Simulation summary

Task: estimate the MGGAC result for the (001) surface plane of monoclinic Ba1 Se2 Te1 [C2/c, no. 15] (7.2 Å thick film).
Answer: theoretical minimum direct band gap 1.193 eV

Q: What does MACE-MPA-0 (machine-learned potential) give for tetragonal Cu1 Pt2 Y1 [I4/mmm, no. 139]?
A: The Hill shear modulus is 51.34 GPa, the VRH Young's modulus is 137.5 GPa, the stiffness matrix element C11 is 186.2 GPa, the stiffness matrix element C12 is 125.2 GPa, the stiffness matrix element C13 is 113.2 GPa and the stiffness matrix element C33 is 211.1 GPa.